Within r²SCAN, Ba₈RhPd₃ (space group C222) is found to have a bare plasma frequency ωpl of 1.82 eV, a Fermi-surface rms average of vF of 3.06 ×10⁵ m/s, a ρλ of 49.0 ×10⁻¹⁶ Ω m², a smallest principal plasma frequency of 1.56 eV, a ħω_p (max) of 2.01 eV and a product of resistivity and electron mean free path along the most favourable axis of 39.5 ×10⁻¹⁶ Ω m².
NiP₂TeO₈ (space group P1̄) was studied in r2SCAN+U, where its E_f equals -1.91 eV atom⁻¹.
Within r²SCAN, Y2Pd5Cu5 (space group Pmmm) is found to have an yttrium 4d density of states at the Fermi energy per eV per yttrium atom of 0.42, a palladium 4d density of states at the Fermi energy per eV per palladium atom of 0.11 and a copper 3d density of states at the Fermi energy per eV per copper atom of 0.082.
Pd₆AuAl₂ (space group Fmmm) was studied in r²SCAN, where its imaginary part of the interband dielectric function at 3 eV equals 9.3 and its imaginary part of the interband dielectric function at 5 eV equals 4.9.
Y₃ZrFe₈ (space group R3m) was studied in r²SCAN, where its g(EF) equals 0.61 per eV per atom.
Within HSE, FeHfCl₆ (space group C2/c) is found to have a highest Fe on-site moment magnitude within atom-centered spheres of 3.62 Bohr magnetons.
C18H30N12NiO8S6 (space group P-1) was studied in r2SCAN+rVV10, where its DOS effective mass md* of the conduction band equals 13 m_0, its conduction-band effective DOS at 300 K equals 1.2e+21 cm^-3, its energy distance from the lowest conduction band to the next equals 0.47 eV, its effective mass (holes) equals 9.5 m_0, its DOS effective mass m*_DOS (holes) equals 9.5 m_0 and its effective density of states in the valence band at 300 K equals 7.3e+20 cm^-3.
Within r²SCAN, Ti5AuSb3 (space group P63/mcm) is found to have an elastic stiffness C11 of 228 GPa, an elastic stiffness C12 of 92.3 GPa, an elastic stiffness C13 of 63.5 GPa, an elastic stiffness C33 of 253 GPa and an elastic stiffness C44 of 58.1 GPa.
Within r²SCAN, La3Pt8Al (space group R3m) is found to have a shortest Pt–Al bond length of 2.54 angstrom, a nearest-neighbour spacing d(Pt–Pt) of 2.71 angstrom and a shortest La–Pt bond length of 3.02 angstrom.
PrCuGe2 (space group Cmcm) was studied in r²SCAN, where its E_f equals -0.64 eV atom⁻¹.
Cu(C₂SO₄F₃)₂·4H₂O (space group P1̄) was studied in r2SCAN+U+rVV10, where its energy above hull (E_hull) equals 184 meV atom⁻¹ and its mass per unit volume equals 2.36 g/cc.
Within r²SCAN, Ba₂Pd₃Ga₂ (space group C2/m) is found to have a worst-axis ρ0λ of 44.8 ×10⁻¹⁶ Ω m².